First-principles data

Within r²SCAN with semicore states, an O atom (bonded to 3 Ga at 1.83 to 2.11 Å) in amorphous InGaZnO4 (defect-free, quenched sample 1) (remark: such values missed their lab check; a learned potential made the glass) is found to have a quadrupole coupling C_Q of ¹⁷O of 6.07 MHz. the gas-phase dissociative electron attachment e⁻ + HfEtCl → HfEt + Cl⁻ was studied in B2GP-PLYP-D3(BJ)//ωB97X-D3(BJ) (remark: not checked against measurements; the spin-orbit correction may lower a closed shell slightly too much), where its thermochemical threshold energy at 0 K equals 1.79 eV. Within r²SCAN+rVV10, an inhibitor layer of 1-octanethiol (bound by OctSH → C8H17S* + ½ H2) on pristine (100) surface of TiN (surface cell area 1.78 nm²) (remark: this method missed its lab check on layers' densities and losses) is found to have a reaction energy per added molecule (from 0 to 0.6 per nm²) of -1.99 eV, a reaction energy per added molecule (from 0.6 to 1.1 per nm²) of -2.21 eV, a reaction energy per added molecule (from 1.1 to 1.7 per nm²) of -2.08 eV, a reaction energy per added molecule (from 1.7 to 2.2 per nm²) of -1.58 eV, a reaction energy per added molecule (from 2.2 to 3.4 per nm²) of -1.86 eV and a reaction energy per added molecule (from 3.4 to 3.9 per nm²) of -1.08 eV. The reaction O-AlBr2* + H → O-AlBr* + HBr (ligand's removal by a hydrogen atom; following O-H* + AlBr3 → O-AlBr2* + HBr; the grafted Al is bonded to one O and one OH of the surface) on α-cristobalite SiO₂(101) with a single-silanol density of 4.9 nm⁻² (cell area 1.63 nm²) was studied in RPBE//r²SCAN+rVV10 (remark: not checked against measurements), where its activation barrier (from the adsorbed state) equals 0.38 eV, its transition-state energy (relative to the separated reactants) equals 0.47 eV, its reverse barrier (from the adsorbed products) equals 0.03 eV and its overall barrier (largest rise from any state to a later one, desorption included) equals 0.47 eV. Within r²SCAN on r²SCAN+rVV10 geometries, a surface Ni atom (bonded to 4 Si, and to C and Al of the adsorbate; 0.3 Å above the adsorbate-free surface's top heavy atom) beside intact adsorbed AlMe2Cl on bare, unpassivated NiSi(010) (space group No. 62, Pnma setting, b shortest) (surface coverage 0.89 nm⁻²) (remark: the thin slab distorts; the surface is metastable, as it has a lower form; at best metastable, as a reacted form is lower) is found to have a Bader charge of Ni (ground state) of -0.41 e and a Bader charge of Ni (with the core hole, counting its charge) of -0.02 e. Al₀.₇₅Sc₀.₂₅N (wurtzite), La content 8.33% of cation sites ((0001) film, biaxial strain ε = -3%, one Al₃₂Sc₁₂La₄N₄₈ quasirandom cell, no domain walls) was studied in GGA-PBEsol (remark: not checked against measurements), where its piezoelectric constant e33 equals 1.81 C/m², its piezoelectric constant e31 equals -0.75 C/m², its piezoelectric constant e15 equals -0.69 C/m² and its piezoelectric constant e31,f of a clamped film equals -1.61 C/m². A C atom (bonded to 3 H and N; one of 8 alike) of intact adsorbed Hf(NMe2)4 on H/Ru(0001) (1 ML, fcc hollow) (surface coverage 0.99 nm⁻²) was studied in RPBE ΔSCF on r²SCAN+rVV10 geometries (remark: not checked against measurements; partly dissociated, with a bond stretched by over 18%; a bond of the surface opens), where its core-level C 1s binding-energy shift (relative to C bonded to 3 H and N in gaseous Hf(NMe2)4, after adding the adsorbate-free surface's work function) equals -0.64 eV. Within HSE06 (partly with r²SCAN force constants) + T-matrix, Mg on Si's site in diamond cubic Si (Fd-3m) (charge -2) (remark: not checked against measurements) is found to have a resonant phonon-scattering frequency of 3.1 THz. the gas-phase dissociative ionization e⁻ + IrOI2 → IrI2⁺ + O + 2 e⁻ was studied in B2GP-PLYP-D3(BJ)//ωB97X-D3(BJ) (remark: not checked against measurements; a ground state's spin is unsure), where its thermochemical threshold energy at 0 K equals 13.57 eV. the boron-containing Σ = 3 (112)[1-10] symmetrical tilt boundary in face-centred cubic Rh (interstitial segregant, 1.41 atoms/nm² of boundary) was studied in LAK + Landauer transport (remark: the same calculation in r2SCAN missed its lab check on pure metals' clean boundaries; may not be converged), where its specific resistance added to the clean boundary's equals -0.001 fΩ m², its specific resistance equals 0.346 fΩ m², its mean electron reflection probability equals 44.7 % and its Landauer conductance per area equals 1.291 ×10¹⁵ S/m². hexafluoroacetylacetone (enol) adsorbed on β-Si3N4(0001) with 6.0 NH2 and 6.0 NH per nm² (molecular adsorption, coverage 0.67 nm⁻²) was studied in RPBE-D3//r²SCAN+rVV10 (remark: not checked against measurements; at best metastable, as a reacted form is lower in r2SCAN+rVV10), where its adsorption energy (negative if bound) equals -0.29 eV. Within ωB97M-V//ωB97X-D3(BJ), gaseous Ru(allyl)I⁺ (cation of: (allyl)iodoruthenium) (remark: a ground state's spin is unsure) is found to have a ground-state spin multiplicity of 2. the reaction CH3CH2CHC* → CH3CHCHC* + H* on Co/Si-terminated CoSi(100) was studied in RPBE//rev-vdW-DF2, where its activation barrier from the adsorbed reactant equals 0.75 eV. Within r²SCAN+rVV10, Sb2 cluster adsorbed on clean alpha-Al₂O₃(0001) (lowest-energy structure found, unreacted with the surface) (remark: this method missed its lab check; the flat form isn't level) is found to have a binding energy per atom against isolated adatoms (positive if bound) of 1.02 eV, an energy to detach one atom as an isolated adatom of 2.04 eV and a binding energy per atom against free atoms (positive if bound) of 2.12 eV. Within scalar-relativistic r²SCAN, the Tc–Bi pair (neutral atoms, isolated) (lowest of the calculated electronic states) is found to have an energy of the next electron configuration found above the lowest (1.2 Å apart) of 0.29 eV, an energy of the next electron configuration found above the lowest (1.3 Å apart) of 0.18 eV, an energy of the next electron configuration found above the lowest (1.4 Å apart) of 0.49 eV, an energy of the next electron configuration found above the lowest (1.5 Å apart) of 0.01 eV, an energy of the next electron configuration found above the lowest (1.6 Å apart) of 0.13 eV and an energy of the next electron configuration found above the lowest (1.8 Å apart) of 0.03 eV. Within HSE06 on r²SCAN+rVV10 geometries, monoclinic Hf₀.₅Zr₀.₅O₂, space group P21/c, with Ti substituted on 37.5% of the cation sublattice (σ = 0, single SQS configuration, Ti₁₂Hf₁₀Zr₁₀O₆₄) (remark: not checked against measurements) is found to have a calculated band gap (counting any defect levels) of 4.28 eV.